Computed values

Ir3Fe3Pt intermetallic (#63) by MACE-MPA-0 (machine-learned potential) → shear modulus (Hill average) 112.8 GPa, Young's modulus (Hill average) 289.9 GPa, Poisson's ratio (Hill average) 0.285, longitudinal speed of sound in a polycrystal 4.821 km/s, transverse speed of sound in a polycrystal 2.645 km/s, elastic Debye temperature 365.9 K
LiAc2OsSe6 (Fm-3m) by r2SCAN → volume 24.0 Å³/atom
Mn2P2O7 (#14) by r2SCAN → theoretical band gap 3.06 eV
ordered Mg0.5Zn0.5Se (#187) by LDA → lowest optical phonon at the zone centre (negative if imaginary) -78.44 cm⁻¹
calcium cobalt ruthenium germanide (CaCoRuGe2) (#22), I-4m2 order by r2SCAN → lattice constant a 5.787 Å, lattice constant b 5.790 Å, lattice constant c 10.21 Å, density 6.703 g/cm³, mean distance to the nearest neighbour 2.539 Å
barium lithium oxide (BaLi2O2) (#141) by MACE-MPA-0 (machine-learned potential) → elastic constant C44 26.33 GPa, Poisson's ratio (Hill average) 0.297, longitudinal speed of sound in a polycrystal 4.929 km/s, transverse speed of sound in a polycrystal 2.649 km/s, elastic Debye temperature 347.5 K
H4MnSb3NS6 (#146) by HSE06 → largest spin moment on one atom 4.575 μB
C9H8ClNO3 (#2) by rVV10 → mean electron effective mass 3.10 m_e